Relaxed structures from a DFT study of these cases:
- N on O's site with added H near the interface of amorphous SiO2 on amorphous InGaZnO4 (model 2)
- N on O's site near the interface of amorphous SiO2 on amorphous InGaZnO4 (model 2)

They can include metastable forms and reference structures, such as a clean host or a free molecule. Learned potentials proposed many of the starting structures, and made any amorphous part.

A periodic cell (Ga20HIn20NO149Si35Zn20, charge +6), relaxed in r2SCAN:
246
Lattice="11 0 0 0 11 0 0 0 26.7144" pbc="T T T"
O 4.67 3.076 0.01
In 10.817 9.064 0.035
O 6.84 1.26 0.093
O 1.159 6.937 0.083
O 3.567 9.161 0.149
Zn 10.78 3.446 0.635
O 7.248 3.722 0.587
O 6.644 6.753 0.651
Zn 5.595 10.956 0.71
O 6.6 9.356 0.775
O 9.457 10.598 0.75
Zn 2.7 7.676 1.106
Ga 2.45 10.505 1.147
O 9.781 8.025 1.547
Zn 10.881 6.401 1.592
Zn 2.601 2.41 1.689
O 3.788 6.284 1.673
O 4.065 0.175 1.831
O 1.438 9.103 1.835
O 9.113 5.429 1.904
O 1.185 3.927 1.975
Zn 10.391 0.648 2.086
O 9.814 2.513 2.136
In 8.285 9.418 2.113
O 1.405 0.882 2.353
In 5.623 6.646 2.454
In 8.097 3.596 2.696
O 3.65 3.292 2.983
In 2.733 5.151 3.052
O 1.121 6.639 3.144
O 7.228 7.897 3.214
Ga 8.514 6.52 3.33
O 8.963 10.946 3.414
O 6.96 5.279 3.534
Ga 4.534 10.381 3.499
O 6.749 2.307 3.605
Ga 1.494 8.433 3.594
In 0.323 3.031 3.685
O 6.354 10.407 3.716
O 3.415 8.883 3.785
Zn 4.89 2.538 4.175
Zn 1.918 0.553 4.25
O 4.558 6.331 4.327
O 9.746 4.122 4.436
Ga 7.418 0.824 4.453
O 3.819 0.696 4.616
O 9.613 7.208 4.559
O 0.775 9.857 4.712
O 1.695 4.532 4.931
Zn 6.915 8.766 4.974
In 0.032 5.898 5.126
Zn 9.973 10.745 5.063
O 0.655 1.627 5.245
Ga 5.982 5.324 5.211
Ga 3.84 7.739 5.346
O 1.835 7.575 5.523
O 8.817 1.265 5.71
O 4.746 3.95 5.72
O 5.136 9.087 5.922
O 8.438 9.61 5.949
O 6.788 6.861 6.113
O 6.255 1.148 6.204
O 7.303 4.325 6.231
In 9.185 3.264 6.329
Ga 2.964 4.127 6.262
Ga 1.411 9.149 6.339
In 4.488 0.098 6.55
O 2.884 2.354 6.835
O 9.814 5.366 6.884
O 4.076 6.814 6.992
Ga 1.118 1.876 7.132
O 0.024 0.014 7.205
Zn 6.175 2.985 7.164
Ga 8.01 5.875 7.168
O 2.725 9.999 7.228
Zn 7.797 0.658 7.394
Zn 5.695 7.802 7.464
Ga 8.574 8.922 7.566
O 10.795 2.989 7.691
O 2.172 4.932 7.791
O 0.03 9.007 7.801
N 10.836 10.238 8.146
O 8.035 2.454 8.16
Zn 0.231 4.812 8.273
O 8.304 7.392 8.349
Ga 3.109 6.367 8.449
O 4.575 0.535 8.619
Zn 3.404 2.307 8.755
O 8.189 10.262 8.764
O 1.62 1.343 8.937
H 10.169 1.763 8.907
O 5.298 3.234 8.87
O 7.348 5.223 8.907
O 5.404 8.673 9.092
In 3.552 9.699 9.184
O 10.603 6.272 9.361
O 2.25 7.745 9.367
Ga 5.762 4.766 9.795
O 4.334 5.994 9.806
O 9.999 1.554 9.864
Ga 8.454 2.834 9.896
Ga 8.788 6.021 9.865
Zn 9.604 10.563 10.17
Ga 0.651 7.43 10.268
In 5.336 1.411 10.421
Ga 0.855 2.016 10.443
In 6.885 8.903 10.521
O 9.188 4.325 10.647
O 3.623 2.552 10.728
O 10.992 9.139 10.738
O 1.105 3.793 10.858
O 3.3 10.567 11.006
O 7.289 2.059 11.111
O 8.196 7.186 11.177
Ga 4.067 6.932 11.433
O 5.896 10.638 11.394
O 6.073 4.83 11.606
O 8.498 9.857 11.634
Ga 2.803 3.847 11.675
Zn 10.651 4.67 11.916
In 1.5 10.144 11.856
O 0.734 1.102 12.028
O 0.193 6.642 11.991
O 5.584 7.883 12.008
O 2.905 8.21 12.192
O 3.15 5.581 12.291
In 9.692 8.26 12.447
Zn 6.935 3.414 12.648
In 7.371 0.37 12.721
In 6.939 6.346 12.846
In 4.373 9.735 12.798
Zn 1.612 7.135 13.27
O 2.649 3.326 13.414
O 6.062 1.986 13.542
O 0.47 8.928 13.508
O 10.462 3.678 13.63
O 8.085 4.681 13.583
O 9.041 0.733 13.787
O 2.479 10.502 13.784
In 0.925 2.14 13.866
O 8.481 7.383 13.912
O 5.702 10.597 14.162
O 5.324 6.137 14.319
In 3.481 4.984 14.361
Si 9.225 4.13 14.636
Si 1.241 9.883 14.633
Si 5.567 1.101 14.84
O 0.2 0.087 14.972
O 2.197 6.547 15.06
O 9.02 9.471 15.141
Si 9.545 10.991 15.112
O 4.072 1.46 15.3
O 8.492 2.94 15.418
Si 8.294 8.06 15.404
Si 5.375 7.139 15.638
O 6.691 8.048 15.62
O 4.124 8.177 15.561
O 1.59 2.507 15.71
O 9.807 5.136 15.765
O 1.625 9.009 15.902
O 6.599 1.267 16.067
Si 2.636 7.765 16.116
Si 3.091 2.385 16.197
O 3.87 3.927 16.182
O 9.143 0.67 16.497
Si 8.044 1.851 16.526
O 8.947 7.342 16.66
O 5.158 6.131 16.878
Si 9.38 5.863 17.173
Si 4.671 4.696 17.457
O 3.068 1.921 17.71
O 2.679 7.45 17.666
O 5.912 3.802 17.878
O 8.151 5.096 17.88
O 8.073 2.446 18.005
O 10.547 6.061 18.251
O 0.661 0.757 18.43
Si 7.404 3.813 18.529
O 3.617 4.841 18.634
Si 1.923 1.742 18.838
Si 2.594 7.881 19.246
O 1.315 3.166 19.294
O 9.784 9.742 19.286
O 2.993 9.422 19.488
Si 10.788 0.005 19.591
O 1.115 7.516 19.742
Si 10.859 6.513 19.789
O 2.805 1.055 20.007
O 7.386 3.787 20.13
O 3.615 6.991 20.104
Si 3.778 5.397 20.164
O 9.879 1.092 20.41
O 9.682 7.388 20.492
Si 2.499 10.563 20.539
O 0.146 5.147 20.628
Si 9.245 8.94 20.633
O 0.903 10.428 20.629
Si 1.243 3.952 20.705
O 5.26 5.159 20.669
O 7.65 8.978 20.995
O 2.676 4.633 21.054
Si 6.491 4.399 21.331
Si 9.331 0.534 21.832
O 0.958 2.817 21.837
O 9.76 9.924 21.888
O 7.71 0.48 21.964
O 3.111 10.472 22.01
O 7.365 5.479 22.125
Si 7.173 9.947 22.225
O 5.883 3.249 22.293
O 5.582 9.819 22.321
O 9.97 1.46 23.008
Si 4.351 10.589 22.995
Si 0.407 2.19 23.192
O 4.855 1.068 23.405
Si 8.216 5.818 23.428
O 8.868 7.307 23.378
O 9.525 4.841 23.458
Si 5.281 2.598 23.609
O 7.741 9.619 23.742
O 1.295 1.117 24.079
O 3.906 3.304 24.207
O 0.448 3.386 24.297
Si 8.828 8.589 24.347
O 0.82 5.954 24.378
O 3.842 9.9 24.379
Si 10.704 4.785 24.516
O 6.402 2.785 24.799
O 7.366 5.586 24.77
O 10.243 9.174 24.824
O 3.002 7.365 25
Si 3.94 8.645 25.346
O 5.478 8.145 25.381
Si 1.935 6.258 25.491
Si 1.089 1.225 25.673
Si 3.396 3.435 25.715
O 8.151 8.065 25.792
O 2.677 4.863 25.967
O 10.16 4.805 26.092
O 10.643 1.773 26.239
O 2.305 2.261 26.304
Zn 8.791 1.023 26.402
Si 6.272 2.77 26.405
Si 6.671 8.097 26.435
O 1.348 10.787 26.407
In 8.19 5.5 26.595

A periodic cell (Ga20HIn20NO149Si35Zn20, charge +6), relaxed in HSE06:
246
Lattice="11 0 0 0 11 0 0 0 26.7144" pbc="T T T"
O 6.821 1.248 0.044
O 1.178 6.928 0.05
O 3.541 9.159 0.091
Zn 10.774 3.439 0.641
O 7.247 3.698 0.568
O 6.67 6.757 0.658
O 9.453 10.598 0.717
Zn 5.587 10.94 0.682
O 6.593 9.34 0.768
Zn 2.704 7.673 1.069
Ga 2.436 10.496 1.14
O 9.788 8.031 1.432
Zn 10.882 6.438 1.585
Zn 2.571 2.409 1.7
O 3.797 6.311 1.707
O 4.066 0.123 1.824
O 1.464 9.084 1.84
O 9.101 5.426 1.898
O 1.172 3.914 1.998
Zn 10.371 0.643 2.07
In 8.302 9.379 2.065
O 9.812 2.51 2.152
O 1.409 0.86 2.327
In 5.628 6.662 2.463
In 8.094 3.587 2.682
O 3.649 3.31 2.96
In 2.728 5.153 3.039
O 1.137 6.633 3.126
O 7.234 7.896 3.207
Ga 8.488 6.492 3.333
O 8.93 10.905 3.369
O 6.949 5.268 3.518
Ga 4.522 10.386 3.51
O 6.762 2.292 3.574
Ga 1.519 8.42 3.594
In 0.298 3.039 3.697
O 3.413 8.899 3.844
O 6.33 10.397 3.768
Zn 4.901 2.535 4.129
Zn 1.897 0.553 4.242
O 9.731 4.127 4.438
O 4.577 6.363 4.352
Ga 7.403 0.819 4.457
O 9.655 7.22 4.457
O 3.81 0.705 4.611
O 0.748 9.849 4.691
O 1.711 4.566 4.941
Zn 6.908 8.771 4.992
Zn 9.896 10.617 5.017
In 0.018 5.902 5.097
O 0.707 1.687 5.233
Ga 5.986 5.319 5.199
Ga 3.854 7.759 5.39
O 1.813 7.57 5.523
O 8.831 1.223 5.686
O 4.755 3.942 5.679
O 5.159 9.076 6.007
O 8.465 9.546 5.98
O 6.79 6.835 6.094
O 6.262 1.162 6.184
Ga 2.979 4.054 6.203
O 7.322 4.318 6.216
In 9.178 3.234 6.321
Ga 1.39 9.154 6.307
In 4.474 0.164 6.558
O 9.818 5.434 6.839
O 2.917 2.31 6.867
O 4.034 6.849 7.054
O 0.28 0.029 7.235
Ga 1.119 1.93 7.156
Zn 6.201 2.979 7.156
Ga 8.015 5.872 7.152
O 2.75 9.947 7.162
Zn 7.803 0.652 7.401
Zn 5.737 7.743 7.487
O 10.825 3.096 7.578
Ga 8.636 8.922 7.626
O 10.954 9.074 7.775
O 2.285 4.748 7.889
N 10.894 10.305 8.13
O 8.025 2.45 8.153
Zn 0.198 4.851 8.235
O 8.273 7.377 8.338
Ga 3.104 6.287 8.484
O 4.776 0.25 8.615
Zn 3.213 2.879 8.835
O 5.233 3.246 8.809
O 8.176 10.256 8.776
O 7.269 5.253 8.879
O 1.617 1.633 9.036
In 3.623 9.475 9.024
O 5.365 8.397 9.239
O 10.537 6.24 9.378
O 2.186 7.651 9.355
H 2.264 0.467 9.725
Ga 5.754 4.718 9.811
Ga 8.525 2.676 9.905
O 4.271 5.897 9.875
Ga 8.706 5.984 9.866
O 9.893 1.479 10.209
Ga 0.566 7.437 10.249
Zn 9.494 10.612 10.245
In 5.239 1.377 10.289
O 2.626 10.698 10.286
Ga 0.598 2.075 10.511
O 9.094 4.282 10.645
In 6.769 8.89 10.635
O 3.699 2.707 10.76
O 10.894 9.129 10.779
O 1.059 3.822 10.948
O 7.155 1.989 11.055
O 8.155 7.157 11.196
Ga 4.077 6.948 11.424
O 5.573 10.594 11.502
O 6.062 4.828 11.618
Ga 2.752 3.893 11.732
O 8.332 9.826 11.676
Zn 10.559 4.694 11.909
In 1.473 10.146 11.864
O 0.155 6.666 11.983
O 0.906 1.152 12.102
O 2.978 8.387 12.065
O 5.571 7.825 12.158
O 3.074 5.691 12.344
In 9.65 8.261 12.438
Zn 6.911 3.377 12.593
In 7.248 0.386 12.688
In 6.97 6.289 12.869
Zn 1.632 7.14 13.19
In 4.434 9.55 13.172
O 2.685 3.396 13.472
O 0.493 8.922 13.494
O 6.094 1.995 13.617
O 10.469 3.691 13.645
O 8.076 4.627 13.596
O 8.942 0.664 13.773
O 2.514 10.457 13.768
In 0.957 2.203 13.89
O 8.494 7.362 13.925
O 5.773 10.611 14.293
In 3.5 5.03 14.4
O 5.363 6.1 14.367
Si 9.228 4.113 14.648
Si 1.234 9.895 14.615
O 0.183 0.094 14.915
Si 5.609 1.134 14.919
O 2.224 6.612 15.032
Si 9.522 10.976 15.083
O 9.083 9.431 15.156
O 4.098 1.471 15.341
O 8.547 2.913 15.448
Si 8.322 8.046 15.413
O 4.165 8.202 15.456
Si 5.412 7.136 15.646
O 6.713 8.055 15.622
O 1.623 2.497 15.734
O 9.796 5.137 15.766
O 1.664 9.062 15.896
Si 2.669 7.815 16.082
O 6.603 1.32 16.163
Si 3.121 2.407 16.225
O 3.888 3.954 16.204
O 9.142 0.637 16.487
Si 8.081 1.846 16.564
O 8.939 7.327 16.681
O 5.144 6.176 16.903
Si 9.4 5.856 17.181
Si 4.695 4.719 17.475
O 2.776 7.518 17.627
O 3.105 1.967 17.742
O 5.953 3.842 17.868
O 8.194 5.096 17.923
O 8.121 2.457 18.034
O 10.591 6.062 18.224
O 0.699 0.797 18.416
Si 7.432 3.817 18.547
O 3.647 4.862 18.652
Si 1.95 1.777 18.852
Si 2.645 7.915 19.215
O 9.809 9.781 19.228
O 1.342 3.195 19.315
O 3.035 9.453 19.469
Si 10.817 0.03 19.555
O 1.16 7.533 19.668
Si 10.9 6.541 19.753
O 2.819 1.077 20.018
O 7.377 3.781 20.143
O 3.645 7.022 20.089
Si 3.797 5.43 20.177
O 9.915 1.117 20.373
O 9.727 7.429 20.434
Si 2.517 10.578 20.523
O 0.177 5.191 20.616
Si 9.268 8.973 20.566
O 0.924 10.427 20.583
Si 1.263 3.991 20.718
O 5.273 5.189 20.684
O 7.672 9.005 20.907
O 2.691 4.678 21.065
Si 6.483 4.395 21.34
Si 9.347 0.553 21.782
O 9.77 9.946 21.826
O 7.728 0.497 21.892
O 0.967 2.867 21.853
O 3.111 10.473 21.997
O 7.357 5.455 22.148
Si 7.187 9.966 22.139
O 5.594 9.85 22.216
O 5.851 3.239 22.273
O 9.976 1.47 22.965
Si 4.375 10.579 22.952
Si 0.403 2.204 23.185
O 4.871 1.049 23.394
Si 8.21 5.82 23.438
O 8.849 7.308 23.35
O 9.517 4.847 23.47
Si 5.269 2.585 23.593
O 7.732 9.627 23.656
O 1.28 1.125 24.071
O 3.892 3.274 24.19
O 0.418 3.376 24.309
Si 8.799 8.602 24.297
O 3.896 9.859 24.323
O 0.819 5.933 24.366
Si 10.693 4.781 24.526
O 6.394 2.795 24.773
O 7.375 5.607 24.786
O 10.212 9.193 24.764
O 2.999 7.349 24.947
Si 3.938 8.621 25.308
O 5.463 8.097 25.388
Si 1.942 6.247 25.463
Si 1.08 1.234 25.665
Si 3.394 3.424 25.698
O 8.122 8.113 25.743
O 2.694 4.86 25.941
O 10.155 4.806 26.098
O 10.638 1.771 26.238
O 2.299 2.264 26.293
Zn 8.777 1.003 26.358
Si 6.265 2.762 26.378
Si 6.667 8.086 26.423
O 1.339 10.79 26.391
In 8.183 5.478 26.605
O 4.67 3.068 26.698
In 10.804 9.091 26.673

A periodic cell (Ga20HIn20NO149Si35Zn20, charge +5, net moment 1 μB), relaxed in HSE06:
246
Lattice="11 0 0 0 11 0 0 0 26.7144" pbc="T T T"
In 10.819 9.093 0.004
O 6.838 1.262 0.067
O 1.182 6.917 0.077
O 3.52 9.158 0.102
O 7.246 3.715 0.568
Zn 10.746 3.439 0.652
O 6.64 6.772 0.678
O 6.621 9.359 0.795
O 9.467 10.592 0.762
Zn 5.626 10.969 0.766
Zn 2.693 7.682 1.105
Ga 2.431 10.508 1.153
O 9.782 8.014 1.443
Zn 10.872 6.423 1.623
Zn 2.512 2.441 1.714
O 3.789 6.309 1.713
O 4.069 0.105 1.843
O 1.446 9.093 1.847
O 9.07 5.434 1.928
O 1.131 3.953 2.006
Zn 10.363 0.632 2.144
O 9.781 2.504 2.146
In 8.32 9.359 2.124
O 1.407 0.859 2.304
In 5.607 6.675 2.498
In 8.069 3.586 2.705
O 3.614 3.324 2.959
In 2.727 5.181 3.086
O 1.121 6.652 3.16
O 7.222 7.885 3.247
Ga 8.455 6.458 3.403
O 8.943 10.884 3.42
O 6.714 2.269 3.528
O 6.901 5.257 3.543
Ga 4.506 10.36 3.534
Ga 1.491 8.446 3.626
In 0.25 3.087 3.708
O 6.32 10.386 3.748
O 3.394 8.873 3.836
Zn 4.864 2.519 4.116
Zn 1.865 0.558 4.236
Ga 7.368 0.819 4.449
O 9.667 4.164 4.427
O 4.505 6.345 4.365
O 9.611 7.226 4.516
O 3.78 0.7 4.596
O 0.74 9.864 4.69
O 1.669 4.562 4.955
Zn 6.91 8.794 5.04
In 0.019 5.946 5.145
Zn 9.918 10.741 5.123
O 0.641 1.689 5.175
Ga 5.916 5.301 5.225
Ga 3.797 7.769 5.418
O 8.765 1.294 5.649
O 1.752 7.597 5.569
O 4.696 3.905 5.675
O 5.123 9.082 5.991
O 6.751 6.823 6.078
O 8.388 9.656 6.074
O 6.218 1.133 6.166
Ga 2.918 3.974 6.205
O 7.274 4.301 6.223
In 9.159 3.239 6.335
Ga 1.266 9.189 6.378
In 4.406 0.176 6.56
O 9.788 5.399 6.849
O 2.846 2.231 6.861
O 4.037 6.84 7.05
O 0.149 0.057 7.136
Ga 7.978 5.865 7.135
Ga 1.046 1.788 7.188
Zn 6.207 2.919 7.156
O 2.724 9.917 7.159
Zn 7.769 0.536 7.364
Zn 5.737 7.774 7.481
O 10.827 3.067 7.565
Ga 8.833 8.895 7.642
O 10.834 9.035 7.742
O 2.287 4.709 7.895
O 8.01 2.359 8.145
Zn 0.192 4.804 8.247
N 10.895 10.348 8.209
O 8.255 7.362 8.302
Ga 3.106 6.262 8.466
O 4.779 0.232 8.601
Zn 3.176 2.867 8.828
O 5.218 3.22 8.792
O 8.111 10.133 8.843
O 7.264 5.222 8.867
In 3.596 9.465 9.011
O 1.61 1.609 9.07
O 5.331 8.374 9.25
O 10.553 6.235 9.35
O 2.21 7.629 9.355
H 2.295 0.471 9.76
Ga 5.75 4.694 9.795
Ga 8.71 5.995 9.819
Ga 8.52 2.669 9.882
O 4.268 5.863 9.856
Zn 9.563 10.602 10.147
O 9.883 1.489 10.245
Ga 0.578 7.434 10.218
In 5.234 1.383 10.261
O 2.703 10.727 10.328
Ga 0.59 2.075 10.525
In 6.85 8.959 10.504
O 9.106 4.286 10.602
O 3.704 2.724 10.754
O 10.93 9.119 10.772
O 1.06 3.825 10.95
O 7.148 2.019 11.045
O 8.187 7.173 11.157
Ga 4.117 6.969 11.37
O 5.624 10.617 11.46
O 6.067 4.844 11.603
Ga 2.762 3.919 11.715
O 8.385 9.849 11.66
In 1.489 10.147 11.849
Zn 10.551 4.708 11.884
O 0.17 6.665 11.964
O 3.006 8.395 12.03
O 0.917 1.151 12.11
O 5.608 7.853 12.101
O 3.106 5.715 12.32
In 9.669 8.276 12.405
In 7.298 0.404 12.644
Zn 6.912 3.4 12.579
In 6.988 6.33 12.819
Zn 1.663 7.149 13.148
In 4.482 9.577 13.072
O 2.695 3.425 13.46
O 0.519 8.921 13.486
O 6.134 2 13.611
O 10.467 3.697 13.633
O 8.086 4.659 13.575
O 2.549 10.452 13.748
O 8.965 0.679 13.779
In 0.969 2.222 13.874
O 8.51 7.392 13.907
O 5.79 10.61 14.255
In 3.534 5.056 14.369
O 5.391 6.125 14.352
Si 9.226 4.127 14.629
Si 1.27 9.897 14.596
O 0.216 0.094 14.904
Si 5.64 1.124 14.895
O 2.247 6.624 15.008
Si 9.557 10.987 15.079
O 9.105 9.448 15.183
O 4.133 1.48 15.329
O 8.519 2.94 15.432
Si 8.343 8.059 15.4
O 4.189 8.205 15.483
Si 5.436 7.147 15.641
O 6.737 8.067 15.628
O 1.645 2.493 15.719
O 9.806 5.13 15.763
O 1.691 9.072 15.887
O 6.631 1.287 16.149
Si 2.688 7.817 16.067
Si 3.146 2.414 16.201
O 3.906 3.965 16.184
O 9.194 0.676 16.476
Si 8.097 1.853 16.544
O 8.956 7.325 16.666
O 5.178 6.173 16.895
Si 9.407 5.856 17.172
Si 4.713 4.721 17.456
O 2.765 7.498 17.614
O 3.12 1.978 17.723
O 5.963 3.835 17.86
O 8.203 5.1 17.926
O 8.131 2.459 18.02
O 10.595 6.064 18.223
O 0.713 0.797 18.411
Si 7.441 3.815 18.54
O 3.668 4.86 18.639
Si 1.969 1.776 18.836
Si 2.653 7.906 19.197
O 9.825 9.779 19.236
O 1.358 3.188 19.315
O 3.041 9.446 19.445
Si 10.833 0.032 19.554
O 1.174 7.524 19.673
Si 10.909 6.537 19.751
O 2.845 1.07 19.995
O 7.379 3.774 20.138
O 3.664 7.022 20.069
Si 3.814 5.43 20.162
O 9.928 1.117 20.371
O 9.744 7.429 20.442
Si 2.539 10.573 20.504
O 0.186 5.184 20.61
Si 9.288 8.974 20.578
O 0.945 10.433 20.578
Si 1.277 3.989 20.715
O 5.284 5.187 20.685
O 7.694 9.003 20.93
O 2.704 4.684 21.051
Si 6.489 4.383 21.342
Si 9.366 0.556 21.785
O 9.797 9.952 21.831
O 7.747 0.494 21.9
O 0.988 2.873 21.858
O 3.146 10.463 21.971
O 7.363 5.436 22.159
Si 7.212 9.962 22.166
O 5.849 3.228 22.272
O 5.621 9.836 22.252
O 9.991 1.483 22.959
Si 4.384 10.566 22.96
Si 0.416 2.217 23.193
O 4.872 1.041 23.396
O 8.833 7.305 23.364
O 9.527 4.854 23.474
Si 8.209 5.81 23.453
Si 5.272 2.576 23.6
O 7.769 9.636 23.678
O 1.288 1.136 24.076
O 3.895 3.266 24.196
O 0.424 3.389 24.313
Si 8.808 8.587 24.33
O 3.87 9.846 24.316
O 0.821 5.94 24.389
Si 10.693 4.79 24.544
O 6.399 2.782 24.775
O 7.379 5.587 24.801
O 10.228 9.152 24.802
O 3.009 7.341 24.964
Si 3.93 8.626 25.327
O 5.467 8.138 25.407
Si 1.946 6.248 25.49
Si 1.083 1.236 25.673
Si 3.4 3.421 25.708
O 8.113 8.093 25.762
O 2.702 4.856 25.946
O 10.139 4.811 26.107
O 10.64 1.778 26.235
O 2.299 2.269 26.299
Zn 8.793 1.013 26.429
Si 6.275 2.769 26.383
O 1.345 10.792 26.386
Si 6.661 8.107 26.454
In 8.173 5.509 26.635
O 4.679 3.068 26.698

A periodic cell (Ga20HIn20NO149Si35Zn20, charge +5, net moment 1 μB), relaxed in HSE06:
246
Lattice="11 0 0 0 11 0 0 0 26.7144" pbc="T T T"
In 10.857 9.107 0
O 6.861 1.281 0.076
O 1.201 6.938 0.061
O 3.562 9.178 0.109
Zn 10.735 3.47 0.585
O 7.239 3.743 0.555
O 6.642 6.782 0.658
O 6.68 9.376 0.804
O 9.502 10.61 0.764
Zn 5.663 10.973 0.774
Zn 2.716 7.701 1.091
Ga 2.474 10.542 1.135
O 9.838 8.043 1.463
Zn 10.911 6.432 1.624
Zn 2.483 2.516 1.65
O 3.8 6.321 1.702
O 1.485 9.126 1.827
O 4.116 0.106 1.857
O 1.111 4.051 1.938
O 9.086 5.454 1.908
Zn 10.416 0.699 2.087
O 9.763 2.548 2.077
In 8.381 9.384 2.147
O 1.458 0.894 2.23
In 5.626 6.679 2.475
In 8.034 3.584 2.672
O 3.596 3.341 2.914
In 2.751 5.213 3.1
O 1.147 6.709 3.183
O 7.267 7.874 3.226
Ga 8.471 6.414 3.407
O 8.973 10.957 3.429
O 6.892 5.263 3.534
O 6.713 2.273 3.574
In 0.198 3.23 3.632
Ga 1.54 8.512 3.605
Ga 4.53 10.386 3.551
O 3.434 8.889 3.839
O 6.352 10.386 3.779
Zn 4.837 2.558 4.109
Zn 1.938 0.71 4.185
O 4.518 6.386 4.343
O 9.568 4.209 4.393
Ga 7.389 0.819 4.471
O 9.644 7.251 4.494
O 3.821 0.731 4.622
O 0.857 9.937 4.682
O 0.491 1.693 4.944
O 1.639 4.577 4.917
Zn 10.184 0.143 4.98
Zn 6.812 8.744 4.985
Ga 5.89 5.322 5.234
In 0.114 6.044 5.208
H 9.121 8.39 5.267
Ga 3.811 7.781 5.423
O 4.624 3.948 5.598
O 1.766 7.643 5.595
O 8.735 1.246 5.751
O 8.657 9.156 5.793
O 5.128 9.133 5.973
O 6.732 6.851 6.083
O 6.222 1.134 6.25
O 7.249 4.339 6.22
In 9.129 3.298 6.311
Ga 2.881 4.05 6.273
Ga 1.344 9.271 6.376
In 4.432 0.158 6.603
O 2.73 2.278 6.813
O 9.761 5.479 6.821
O 4.086 6.879 7.04
O 0.222 0.13 7.129
Zn 6.159 2.984 7.172
Ga 7.931 5.898 7.186
O 2.775 9.952 7.257
Ga 1.044 1.849 7.429
Zn 7.78 0.715 7.487
O 10.792 3.122 7.538
Zn 5.733 7.847 7.511
Ga 8.91 8.886 7.596
O 2.12 4.99 7.735
O 10.89 9.096 7.699
O 7.971 2.519 8.179
Zn 0.175 4.891 8.208
N 10.968 10.392 8.193
O 8.216 7.434 8.338
O 4.975 3.614 8.498
Ga 3.096 6.368 8.453
O 8.252 10.238 8.626
O 4.534 0.586 8.694
Zn 3.441 2.42 8.807
O 7.259 5.266 8.9
O 1.663 1.565 9.158
O 5.395 8.702 9.155
In 3.532 9.663 9.202
O 10.536 6.291 9.364
O 2.212 7.751 9.358
Ga 5.657 4.738 9.76
O 4.277 6.033 9.844
Ga 8.498 2.689 9.933
Ga 8.717 5.974 9.86
Zn 9.625 10.597 10.098
O 9.888 1.5 10.194
Ga 0.613 7.451 10.246
Ga 0.601 2.04 10.557
O 9.128 4.289 10.638
In 6.885 8.816 10.558
In 5.091 1.144 10.667
O 3.931 2.812 10.767
O 0.037 9.162 10.771
O 1.084 3.775 10.988
O 3.368 10.588 11.034
O 7.142 1.981 11.064
O 8.189 7.146 11.195
Ga 4.064 6.894 11.474
O 5.907 10.485 11.549
O 6.06 4.84 11.565
O 8.5 9.813 11.574
Ga 2.785 3.815 11.729
Zn 10.587 4.687 11.906
In 1.548 10.164 11.885
O 0.166 6.653 11.975
O 0.878 1.116 12.14
O 5.586 7.803 12.076
O 2.928 8.215 12.198
O 3.109 5.576 12.345
In 9.697 8.266 12.428
Zn 6.836 3.367 12.556
In 7.443 0.376 12.661
In 6.958 6.287 12.846
In 4.411 9.605 12.944
Zn 1.606 7.113 13.242
O 2.694 3.303 13.473
O 0.469 8.904 13.525
O 6.097 1.9 13.551
O 10.44 3.665 13.64
O 8.027 4.6 13.591
O 9.053 0.665 13.811
O 2.507 10.42 13.828
In 0.933 2.177 13.916
O 8.492 7.362 13.903
O 5.696 10.533 14.258
In 3.492 4.976 14.383
O 5.344 6.076 14.353
Si 9.189 4.086 14.631
Si 1.24 9.84 14.651
Si 5.591 1.046 14.861
O 0.211 0.042 15.018
O 2.2 6.524 15.06
Si 9.56 10.943 15.139
O 9.037 9.427 15.178
O 4.103 1.462 15.312
O 8.512 2.89 15.443
Si 8.3 8.022 15.396
O 4.137 8.129 15.539
Si 5.394 7.096 15.646
O 6.699 8.011 15.618
O 1.614 2.485 15.754
O 9.769 5.105 15.752
O 1.63 8.967 15.923
O 6.602 1.244 16.101
Si 2.648 7.731 16.105
Si 3.123 2.373 16.209
O 3.881 3.922 16.206
O 9.143 0.626 16.52
Si 8.051 1.809 16.546
O 8.93 7.303 16.664
O 5.183 6.116 16.906
Si 9.374 5.83 17.162
Si 4.689 4.682 17.472
O 3.111 1.91 17.724
O 2.727 7.42 17.655
O 5.923 3.783 17.893
O 8.167 5.061 17.897
O 8.078 2.414 18.022
O 10.553 6.039 18.225
O 0.695 0.758 18.421
Si 7.414 3.784 18.536
O 3.643 4.837 18.653
Si 1.955 1.737 18.834
Si 2.617 7.868 19.221
O 1.351 3.159 19.296
O 9.805 9.748 19.254
O 3.012 9.411 19.453
Si 10.815 0 19.567
O 1.13 7.509 19.692
Si 10.875 6.511 19.751
O 2.823 1.039 20.006
O 7.391 3.779 20.136
O 3.618 6.992 20.113
Si 3.794 5.401 20.176
O 9.913 1.09 20.381
O 9.708 7.396 20.454
Si 2.518 10.542 20.512
O 0.17 5.152 20.596
Si 9.267 8.945 20.595
O 0.924 10.405 20.597
Si 1.262 3.958 20.695
O 5.272 5.172 20.686
O 7.675 8.98 20.955
O 2.689 4.639 21.059
Si 6.499 4.395 21.331
Si 9.352 0.536 21.796
O 0.957 2.841 21.831
O 9.777 9.928 21.848
O 7.733 0.479 21.913
O 3.135 10.43 21.975
O 7.367 5.468 22.132
Si 7.202 9.948 22.186
O 5.887 3.234 22.27
O 5.612 9.821 22.274
O 9.976 1.466 22.972
Si 4.374 10.57 22.956
Si 0.399 2.211 23.179
O 4.86 1.055 23.359
O 9.551 4.882 23.423
Si 8.222 5.825 23.425
O 8.85 7.321 23.36
Si 5.287 2.579 23.581
O 7.762 9.635 23.704
O 1.293 1.142 24.054
O 3.917 3.287 24.172
O 0.42 3.399 24.285
Si 8.825 8.596 24.333
O 3.87 9.881 24.332
O 0.852 5.954 24.367
Si 10.709 4.814 24.5
O 6.41 2.763 24.764
O 7.396 5.578 24.771
O 10.239 9.175 24.805
O 3.043 7.361 24.97
Si 3.96 8.652 25.329
O 5.505 8.188 25.402
Si 1.97 6.266 25.475
Si 1.102 1.239 25.65
Si 3.418 3.439 25.68
O 8.148 8.075 25.77
O 2.724 4.874 25.928
O 10.142 4.845 26.059
O 10.66 1.778 26.218
O 2.308 2.292 26.263
Zn 8.809 1.014 26.416
Si 6.284 2.777 26.37
O 1.382 10.798 26.359
Si 6.693 8.13 26.457
In 8.184 5.534 26.609
O 4.688 3.076 26.678
